SrCuAsF (space group P4/nmm)
functional: MS1
remark: doubtful: it includes the strain energy of another functional's geometry
formation energy: -1.80 eV/atom

Rb2LiMnH6 (space group P-3m1)
functional: DFT (PBEsol)
formation energy: -0.22 eV/atom

IrRh6Co7 (space group P3m1)
functional: DFT (LDA)
remark: doubtful: it includes the strain energy of another functional's geometry
formation energy: 0.10 eV/atom

Ir4Al3Sn3 (space group P2/m)
functional: OFR2
remark: doubtful: it includes the strain energy of another functional's geometry
formation energy: -0.47 eV/atom